At the r2SCAN level, Ge1 Hf2 [I4/mcm] (+1.6% biaxial strain in the (110) plane, other dimensions held) shows an avg. NN distance r_NN of 2.796 Å, a shortest Hf–neighbor distance in the first coordination shell of 2.839 Å and a longest Hf bond length in the first coordination shell of 3.582 Å. According to r2SCAN, Cd2SnSTeSe [Cmcm] (on the lattice of Pb2SnSTeSe) has an avg. NN distance r_NN of 2.822 Å and a mean Cd-site bond distance (CN = 6) of 3.116 Å. According to r2SCAN, La1 O4 W1 [C2/c] (+2% biaxial strain in the (010) plane, other dimensions held) has an avg. NN distance r_NN of 2.001 Å, a shortest O–neighbor distance in the first coordination shell of 1.863 Å and a longest O bond length in the first coordination shell of 2.274 Å. According to HSE06, Sb2SO6 [Ccce] (on the lattice of Sb2SeO6) has an avg. NN distance r_NN of 1.807 Å and a mean S-site bond distance (CN = 4) of 1.477 Å. At the r2SCAN+rVV10 level, Cl2 Hg1 O2 Pb2 [C2/m] (+2.4% biaxial strain in the (010) plane, other dimensions held) shows an avg. NN distance r_NN of 2.430 Å. According to r2SCAN, In3Al2Sb2As3 [Imm2] (+3% biaxial strain in the (010) plane, other dimensions held) has an avg. NN distance r_NN of 2.674 Å, a shortest As–neighbor distance in the first coordination shell of 2.565 Å and a longest As bond length in the first coordination shell of 2.711 Å. According to r2SCAN+rVV10, Hf1 Pd2 Se6 [C2/m] (on the lattice of PtPd2Se6) has an avg. NN distance r_NN of 2.542 Å and a mean Hf-site bond distance (CN = 6) of 2.597 Å. At the r2SCAN level, Mo4 W5 [C2/m] (-3% biaxial strain in the (001) plane, other dimensions held) shows an avg. NN distance r_NN of 2.657 Å, a shortest Mo–neighbor distance in the first coordination shell of 2.654 Å and a longest Mo bond length in the first coordination shell of 2.719 Å. At the r2SCAN level, stannite Cu2CdGeSe4 [I-42m] (+2% biaxial strain in the (001) plane, other dimensions held) shows an avg. NN distance r_NN of 2.470 Å, a shortest Ge–neighbor distance in the first coordination shell of 2.432 Å and a longest Ge bond length in the first coordination shell of 2.432 Å. According to r2SCAN, Au7 Ni2 [P-31m] (-1.5% uniaxial strain along [1-100], other dimensions held) has an avg. NN distance r_NN of 2.716 Å, a shortest Ni–neighbor distance in the first coordination shell of 2.707 Å and a longest Ni bond length in the first coordination shell of 2.859 Å. According to r2SCAN, Ba1 Pb6 Zn1 [P4/mmm] (on the lattice of BaZnIn6) has an avg. NN distance r_NN of 2.985 Å and a mean Pb-site bond distance (CN = 5) of 2.928 Å. At the PBEsol level, Br1 Na1 O2 [C2/c] (on the lattice of NaO2Cl) shows an avg. NN distance r_NN of 1.900 Å and a mean Br-site bond distance (CN = 2) of 1.746 Å. According to r2SCAN, Fe2 Mg1 O9 Sr3 [P-3m1] (-4.5% biaxial strain in the (0001) plane, other dimensions held) has an avg. NN distance r_NN of 1.962 Å, a shortest Fe–neighbor distance in the first coordination shell of 1.761 Å and a longest Fe bond length in the first coordination shell of 1.876 Å. According to r2SCAN, Bi2 Sn1 Ti6 [P-62m] (on the lattice of Zr6SnBi2) has an avg. NN distance r_NN of 2.879 Å and an average Ti-site bond length (first coordination sphere) of 3.171 Å. At the r2SCAN level, Cd1 Hg3 S1 Te3 [Amm2] (+2% biaxial strain in the (001) plane, other dimensions held) shows an avg. NN distance r_NN of 2.747 Å, a shortest S–neighbor distance in the first coordination shell of 2.663 Å and a longest S bond length in the first coordination shell of 2.684 Å. At the PBEsol level, C8 Co1 Fe1 Sr6 [P-1] (on the lattice of Ba6FeCoC8) shows an avg. NN distance r_NN of 1.943 Å and an average Sr-site bond length (first coordination sphere) of 3.168 Å. According to PBEsol, Co3 Mn1 Ru2 [C2/m] (on the lattice of MnFe2Co3) has an avg. NN distance r_NN of 2.350 Å and a mean Ru-site bond distance (CN = 8) of 2.469 Å. At the r2SCAN level, Ca4 Cd1 Ni4 [C2/m] (on the lattice of Ca4Ni4Ga) shows an avg. NN distance r_NN of 2.584 Å and a mean Cd-site bond distance (CN = 4) of 2.540 Å. At the PBEsol level, Mn1 Pd2 Pt1 [P4/mmm] (on the lattice of MnPtNi2) shows an avg. NN distance r_NN of 2.576 Å and a mean Pd-site bond distance (CN = 12) of 2.577 Å. According to PBEsol, Ba1 Pt1 Sr1 [P4/nmm] (remark: doubtful) has an avg. NN distance r_NN of 3.088 Å and a lattice parameter c of 7.951 Å. According to PBEsol, In3 Pt4 Sn1 [Fmmm] (on the lattice of Pt4In3Ga) has an avg. NN distance r_NN of 2.793 Å and a mean Sn-site bond distance (CN = 8) of 2.795 Å. At the r2SCAN level, O6 Pb1 Sr1 Ti2 [P4/mmm] (on the lattice of BaSrTi2O6) shows an avg. NN distance r_NN of 2.137 Å and a mean Pb-site bond distance (CN = 12) of 2.814 Å. According to r2SCAN, Cu4 Ge1 Te5 [R-3m] (on the lattice of Sn4GeTe5) has an avg. NN distance r_NN of 2.729 Å and a mean Cu-site bond distance (CN = 6) of 2.761 Å. According to r2SCAN, okayamalite (Ca2B2SiO7) (+2% uniaxial strain along [100], other dimensions held) has an avg. NN distance r_NN of 1.645 Å, a shortest B–neighbor distance in the first coordination shell of 1.383 Å and a longest B bond length in the first coordination shell of 1.611 Å.